surface step CHC* + O* → C2* + OH* on the (100) face of rhodium; rev-vdW-DF2 (remark: this method missed its lab check); ETS − EIS, with the reactants adsorbed separately as the initial state 1.20 eV